First-principles data

| compound | symmetry | system | method | result |
|---|---|---|---|---|
| BaSn2Sb2 | R-3m | element: Sn | r2SCAN meta-GGA | ¹¹⁹Sn IS range over all sites 0.00 mm/s; ΔE_Q(¹¹⁹Sn) 0.32 mm/s |
| LuYNiRh | F-43m | (111) surface, spin polarisation off | r2SCAN meta-GGA | surface energy σ 1.40 J/m2 |